Computed values

monoclinic NbV3O8 (space group Pm, #6) by r2SCAN meta-GGA (remark: doubtful: the cell and its end members may not have kept one structure) -> energy of mixing from VO2 and NbO2 in the Pnma structure -64.12 meV/atom